Computed values

With RPBE, we obtain for orthorhombic RbCN (Imm2) (compare: mixture) a bandgap computed using the RPBE functional of 5.64 eV. With RPBE, we obtain for Sc2Hf5O13 (P1) (compare: mixture) a bandgap computed using the RPBE functional of 4.26 eV. With RPBE, we obtain for Hf3Pt4 (R-3) (compare: elements) a bandgap computed using the RPBE functional of 0.00 eV. With RPBE, we obtain for monoclinic ordered Na0.5Li0.5BO2 (P2_1/c) (compare: mixture) a bandgap computed using the RPBE functional of 4.70 eV.